| formula | symmetry | method | static index of refraction (electronic only) | optical dielectric constant | optical constant n at 589 nm | double refraction at long wavelengths | Δn at 589 nm | Abbe coefficient |
|---|---|---|---|---|---|---|---|---|
| Mg7SiN6 | Ibam | r²SCAN shifted to the HSE06 gap | 2.13 | 4.54 | 2.21 | 0.028 | 0.040 | 17 |